Calculated properties

According to PBEsol ΔSCF on r2SCAN+rVV10 geometries, a Cl atom (bonded to Mo) of intact adsorbed MoO2Cl2 on pristine Si$_{0.5}$Ge$_{0.5}$(100) with buckled dimers in a p(2×2) arrangement (surface coverage 0.82 nm⁻²) (remark: its lab check passed, but had no case like this; one random arrangement of the alloy; at best metastable, as a reacted form is lower; less sure, as electrons probably drifted into a level that the hole pulls down) has a BE(Cl 2p3/2) relative to E$_{vac}$ of the surface prior to adsorption (single-line experimental calibration) of 203.37 eV. According to r2SCAN ΔSCF on r2SCAN+rVV10 geometries, a Cl atom (in Cl3Zr; bonded to Zr, and to Ge of the surface) of the adsorbed product of the step ZrCl4 → ZrCl3* + Cl* on adsorbate-free Ge(100) with buckled Ge-Ge dimers in a p(2×2) arrangement (surface coverage 0.78 nm⁻²) (remark: its lab check passed, but had no case like this; the product may have lower forms) has a BE(Cl 2p3/2) relative to E$_{vac}$ of the surface prior to adsorption (single-line experimental calibration) of 203.43 eV. According to PBEsol ΔSCF on r2SCAN+rVV10 geometries, a Cl atom (bonded to Mo; one of 2 alike) of intact adsorbed MoO2Cl2 on AlN(10$\bar{1}$0) with one OH on each surface Al atom and one H on each surface N atom (surface coverage 1.08 nm⁻²) (remark: its lab check passed, but had no case like this; the surface is metastable, as it has a lower form) has a BE(Cl 2p3/2) relative to E$_{vac}$ of the surface prior to adsorption (single-line experimental calibration) of 203.46 eV. According to PBEsol ΔSCF on r2SCAN+rVV10 geometries, a Cl atom (bonded to Hf, and to Pt of the surface; one of 3 alike) of intact adsorbed HfCl4 on pristine Pt(111) (surface coverage 0.94 nm⁻²) (remark: its lab check passed, but had no case like this) has a Cl 2p3/2 core-level binding energy relative to E$_F$ (calibrated against one experimental peak) of 198.09 eV. At the PBEsol ΔSCF on r2SCAN+rVV10 geometries level, a Cl atom (in Cl3Mo; bonded to Mo, and to Ir of the surface; one of 2 alike) of the adsorbed product of the step MoCl4* → MoCl3* + Cl* (earlier: MoCl5 dissociates at its bond to Cl) on pristine Ir(111) (surface coverage 0.98 nm⁻²) (remark: its lab check passed, but had no case like this; the product may have lower forms) shows a Cl 2p3/2 core-level binding energy relative to E$_F$ (calibrated against one experimental peak) of 198.52 eV. According to HSE06 ΔSCF on r2SCAN+rVV10 geometries, a Cl atom (bonded to Si, and to Hf of the surface) of intact adsorbed Si2Cl6 on HfO$_2$ (amorphous, 6.7 surface OH per nm²) (surface coverage 0.84 nm⁻²) (remark: its lab check passed, but had no case like this; one small patch, and a learned potential made the glass; at best metastable, as a reacted form is lower) has a BE(Cl 2p3/2) relative to E$_{vac}$ of the surface prior to adsorption (single-line experimental calibration) of 202.88 eV. According to r2SCAN ΔSCF on r2SCAN+rVV10 geometries, a Cl atom (in Cl2HSi; bonded to Si, and to Cu of the surface) of reacted SiHCl3 (split into Cl2HSi (on Cu and O) and Cl (on Cu)) on bare Cu$_2$O(111) surface (surface coverage 0.81 nm⁻²) (remark: its lab check passed, but had no case like this; another termination may be more stable; the surface is metastable, as it has a lower form; includes a rearrangement of the slab; other products may be lower) has a BE(Cl 2p3/2) relative to E$_{vac}$ of the surface prior to adsorption (single-line experimental calibration) of 205.70 eV. At the HSE06 ΔSCF on r2SCAN+rVV10 geometries level, a Cl atom (in Cl2S, which has no bond to the surface; bonded to S; one of 2 alike) of reacted SOCl2 (split into Cl2S (with no bond to the surface) and O (on Si)) on OH- and H-passivated Si(100)-2×1 (one of each per dimer, OH lining one side of the row and H the other) (surface coverage 0.85 nm⁻²) (remark: its lab check passed, but had no case like this; the surface is metastable, as it has a lower form; other products may be lower; less sure, as electrons probably drifted into a level that the hole pulls down) shows a BE(Cl 2p3/2) relative to E$_{vac}$ of the surface prior to adsorption (single-line experimental calibration) of 204.78 eV. At the PBEsol ΔSCF on r2SCAN+rVV10 geometries level, a Cl atom (bonded to Al of the surface) of reacted BCl3 (split into BCl2 (on O) and Cl (on Al)) on (0001) face of alpha-phase Al$_2$O$_3$, hydroxylated to 5.1 terminally bound and 5.1 bridge-bonded OH per nm² (surface coverage 0.73 nm⁻²) (remark: its lab check passed, but had no case like this; other products may be lower) shows a BE(Cl 2p3/2) relative to E$_{vac}$ of the surface prior to adsorption (single-line experimental calibration) of 204.45 eV. According to PBEsol ΔSCF on r2SCAN+rVV10 geometries, a Cl atom (bonded to 3 Rh of the surface; one of 2 alike) of reacted GaCl3 (split into ClGa (on Rh) and 2 × Cl (on Rh)) on pristine Rh(111) (surface coverage 1.01 nm⁻²) (remark: its lab check passed, but had no case like this; other products may be lower) has a Cl 2p3/2 core-level binding energy relative to E$_F$ (calibrated against one experimental peak) of 198.75 eV. According to r2SCAN ΔSCF on r2SCAN+rVV10 geometries, a Cl atom (in C6H18ClInSbSi2; bonded to In; accepting an H bond from O) of the adsorbed product of the step O-InCl2* + Sb(SiMe3)3 → O-InCl(Sb(SiMe3)2)* + SiMe3Cl (earlier: InCl3 monomer binds at O-H and loses Cl as HCl) on low-cristobalite SiO$_2$ (101) facet terminated by single silanols at 4.9/nm² (surface coverage 0.61 nm⁻²) (remark: its lab check passed, but had no case like this; the product may have lower forms; less sure, as electrons probably drifted into a level that the hole pulls down) has a BE(Cl 2p3/2) relative to E$_{vac}$ of the surface prior to adsorption (single-line experimental calibration) of 204.39 eV. At the PBEsol ΔSCF on r2SCAN+rVV10 geometries level, a Cl atom (bonded to 3 Ta of the surface; one of 2 alike) of the adsorbed product of the step WCl4* → WCl3* + Cl* (earlier: WCl5 dissociates at its bond to Cl) on pristine Ta(110) (surface coverage 0.81 nm⁻²) (remark: its lab check passed, but had no case like this; the product may have lower forms) shows a Cl 2p3/2 core-level binding energy relative to E$_F$ (calibrated against one experimental peak) of 199.74 eV. According to PBEsol ΔSCF on r2SCAN+rVV10 geometries, a Cl atom (in Cl3Ta; bonded to Ta; accepting an H bond from O; one of 3 alike) of the adsorbed product of the step O-H* + O-TaCl4* → (O)2TaCl3* + HCl (earlier: TaCl5 binds at O-H and loses Cl as HCl) on amorphous Ta2O5 with 4.7 OH per nm² (coverage 0.79 per nm²) (remark: its lab check passed, but had no case like this; one small patch, and a learned potential made the glass; the surface is metastable, as it has a lower form; the product may have lower forms) has a BE(Cl 2p3/2) relative to E$_{vac}$ of the surface prior to adsorption (single-line experimental calibration) of 202.61 eV. According to r2SCAN ΔSCF on r2SCAN+rVV10 geometries, a Cl atom (in AlCl2; bonded to Al, and to W of the surface) of the adsorbed product of the step AlCl3 → AlCl2* + Cl* on bare W(110) (coverage 0.88 per nm²) (remark: its lab check passed, but had no case like this; the product may have lower forms) has a Cl 2p3/2 core-level binding energy relative to E$_F$ (calibrated against one experimental peak) of 198.53 eV. At the r2SCAN ΔSCF on r2SCAN+rVV10 geometries level, a Cl atom (bonded to 2 Ga of the surface) of reacted MoO2Cl2 (split into ClMoO2 (on Ga and O) and Cl (on Ga)) on bare (010) β-Ga$_2$O$_3$ (surface coverage 0.73 nm⁻²) (remark: its lab check passed, but had no case like this; the surface is metastable, as it has a lower form; other products may be lower) shows a BE(Cl 2p3/2) relative to E$_{vac}$ of the surface prior to adsorption (single-line experimental calibration) of 205.31 eV. At the r2SCAN ΔSCF on HSE06 geometries level, an added Cl atom (bonded to 1 Si at 2.07 Å; 4.3 Å into the amorphous Si4O5N2 from the interface) at a Si dangling bond (backed by two N and one O) with added Cl (charge 0; 4.2 Å into the amorphous Si4O5N2 from the interface) in a stack of Si$_4$O$_5$N$_2$-covered Si(001) (remark: atoms' shifts narrowly missed their lab check; one small model of the interface) shows a Cl 2p3/2 peak position in binding energy (zero at the Si VBM, one-point experimental calibration) of 199.17 eV. According to PBEsol ΔSCF on r2SCAN+rVV10 geometries, a Cl atom (in Cl3OW; bonded to W) of reacted WOCl4 (split into Cl3OW (on Mo) and Cl (on Mo)) on pristine Mo(110) (surface coverage 0.89 nm⁻²) (remark: its lab check passed, but had no case like this; other products may be lower) has a Cl 2p3/2 core-level binding energy relative to E$_F$ (calibrated against one experimental peak) of 198.59 eV. At the r2SCAN ΔSCF on r2SCAN+rVV10 geometries level, a Cl atom (bonded to P, and to Ru of the surface; one of 2 alike) of intact adsorbed PCl3 on pristine Ru(0001) (surface coverage 0.99 nm⁻²) (remark: its lab check passed, but had no case like this; at best metastable, as a reacted form is lower) shows a Cl 2p3/2 core-level binding energy relative to E$_F$ (calibrated against one experimental peak) of 198.99 eV. According to RPBE ΔSCF on r2SCAN+rVV10 geometries, a Cl atom (bonded to Al; Cl-Al 2.08 Å) of intact adsorbed Al2Cl6 on pristine Cu(111) (surface coverage 1.14 nm⁻²) (remark: its lab check passed, but had no case like this; partly dissociated, with a bond stretched by over 18%; at best metastable, as a reacted form is lower; the hole is probably overscreened in this small cell; a charge-transfer final state, so the main line may lie higher) has a Cl 2p3/2 core-level binding energy relative to E$_F$ (calibrated against one experimental peak) of 199.38 eV. At the r2SCAN ΔSCF on r2SCAN+rVV10 geometries level, a Cl atom (in Cl3Hf; bonded to Hf) of reacted HfCl4 (split into Cl3Hf (on In and O) and Cl (on In)) on C-type (bixbyite) In$_2$O$_3$(111) without adsorbates (surface coverage 0.56 nm⁻²) (remark: its lab check passed, but had no case like this; other products may be lower) shows a BE(Cl 2p3/2) relative to E$_{vac}$ of the surface prior to adsorption (single-line experimental calibration) of 203.65 eV. According to r2SCAN ΔSCF on r2SCAN+rVV10 geometries, a Cl atom (bonded to Hf; Cl-Hf 2.35 Å) of intact adsorbed HfCl4 on hydrogen-free diamond(100) (2×1) symmetric-dimer surface (surface coverage 0.99 nm⁻²) (remark: its lab check passed, but had no case like this; a lower magnetic state wasn't used) has a BE(Cl 2p3/2) relative to E$_{vac}$ of the surface prior to adsorption (single-line experimental calibration) of 204.17 eV. According to r2SCAN ΔSCF on r2SCAN+rVV10 geometries, a Cl atom (bonded to W, and to Ti of the surface; one of 4 alike) of intact adsorbed WCl5 on bare TiN(100) surface (surface coverage 0.86 nm⁻²) (remark: its lab check passed, but had no case like this) has a Cl 2p3/2 core-level binding energy relative to E$_F$ (calibrated against one experimental peak) of 199.19 eV. At the RPBE ΔSCF on r2SCAN+rVV10 geometries level, a Cl atom (bonded to P; one of 3 alike) of intact adsorbed PCl3 on pristine CoSi$_2$(111) terminated by a complete Si–Co–Si triple layer (surface coverage 0.91 nm⁻²) (remark: its lab check passed, but had no case like this; at best metastable, as a reacted form is lower) shows a Cl 2p3/2 core-level binding energy relative to E$_F$ (calibrated against one experimental peak) of 199.00 eV. According to PBEsol ΔSCF on r2SCAN+rVV10 geometries, a Cl atom (in ClMoO2; bonded to Mo) of reacted MoO2Cl2 (split into ClHMoO3 (with OH from the slab, with no bond to the surface) and Cl (on Zn)) on hydroxylated wurtzite ZnO(10-10), with 3.0 terminal OH, 3.0 bridging OH and 3.0 H2O per nm² (coverage 0.75 per nm²) (remark: its lab check passed, but had no case like this; other products may be lower) has a BE(Cl 2p3/2) relative to E$_{vac}$ of the surface prior to adsorption (single-line experimental calibration) of 204.41 eV. According to RPBE ΔSCF on r2SCAN+rVV10 geometries, a Cl atom (bonded to 3 Co of the surface) of adsorbed atomic Cl on pristine Co(0001) (surface coverage 1.19 nm⁻²) has a Cl 2p3/2 core-level binding energy relative to E$_F$ (calibrated against one experimental peak) of 198.75 eV. At the HSE06 ΔSCF on r2SCAN+rVV10 geometries level, a Cl atom (bonded to Si of the surface) of the adsorbed product of the step SiCl3* → SiCl2* + Cl* (earlier: Si2Cl6 dissociates at its bond to SiCl3; SiCl3 = trichlorosilyl) on bare (0001) β-Si$_3$N$_4$ (surface coverage 0.67 nm⁻²) (remark: its lab check passed, but had no case like this; the surface is metastable, as it has a lower form; the product may have lower forms) shows a BE(Cl 2p3/2) relative to E$_{vac}$ of the surface prior to adsorption (single-line experimental calibration) of 204.32 eV. According to PBEsol ΔSCF on r2SCAN+rVV10 geometries, a Cl atom (in ClF, which has no bond to the surface; bonded to F) of reacted ClF3 (split into ClF (with no bond to the surface) and 2 × F (on Si)) on 4H-SiC(0001), with one H on each top Si atom (coverage 1.02 per nm²) (remark: other products may be lower; less sure, as electrons probably drifted into a level that the hole pulls down; a charge-transfer final state, so the main line may lie higher) has a BE(Cl 2p3/2) relative to E$_{vac}$ of the surface prior to adsorption (single-line experimental calibration) of 204.82 eV. At the r2SCAN ΔSCF on r2SCAN+rVV10 geometries level, a Cl atom (in Cl4Hf; bonded to Hf, and to Ga of the surface; accepting an H bond from N) of reacted HfCl4 (turned into Cl4FHf (with F from the slab, on F and Ga)) on GaN(10-10), with one F on each top Ga and one H on each top N (coverage 1.01 per nm²) (remark: its lab check passed, but had no case like this; other products may be lower) shows a BE(Cl 2p3/2) relative to E$_{vac}$ of the surface prior to adsorption (single-line experimental calibration) of 205.36 eV. At the RPBE ΔSCF on r2SCAN+rVV10 geometries level, a Cl atom (bonded to Mo) of intact adsorbed MoCl5 on pristine Al(111) (surface coverage 0.91 nm⁻²) (remark: its lab check passed, but had no case like this; may be in another magnetic state; a charge-transfer final state, so the main line may lie higher) shows a Cl 2p3/2 core-level binding energy relative to E$_F$ (calibrated against one experimental peak) of 196.68 eV. At the HSE06 ΔSCF on r2SCAN+rVV10 geometries level, a Cl atom (in ClP; bonded to P; accepting an H bond from O) of reacted PCl3 (split into ClP (on O) and 2 × Cl (on Zr)) on hydroxylated monoclinic ZrO2(-111), with 4.5 bridging OH per nm² (coverage 0.75 per nm²) (remark: its lab check passed, but had no case like this; other products may be lower) shows a BE(Cl 2p3/2) relative to E$_{vac}$ of the surface prior to adsorption (single-line experimental calibration) of 203.44 eV. At the RPBE ΔSCF on r2SCAN+rVV10 geometries level, a Cl atom (bonded to Ga, and to Si of the surface) of intact adsorbed GaCl3 on clean (010) face of orthorhombic NiSi (Pnma, shortest axis b) (surface coverage 0.89 nm⁻²) (remark: its lab check passed, but had no case like this; the thin slab distorts; the surface is metastable, as it has a lower form; partly dissociated, with a bond stretched by over 18%; at best metastable, as a reacted form is lower) shows a Cl 2p3/2 core-level binding energy relative to E$_F$ (calibrated against one experimental peak) of 199.12 eV. According to HSE06 ΔSCF on r2SCAN+rVV10 geometries, a Cl atom (bonded to Hf; one of 4 alike) of intact adsorbed HfCl4 on fluorinated anatase TiO2(101), with 5.2 terminal F and 5.2 bridging F per nm² (coverage 0.86 per nm²) (remark: its lab check passed, but had no case like this) has a BE(Cl 2p3/2) relative to E$_{vac}$ of the surface prior to adsorption (single-line experimental calibration) of 204.51 eV.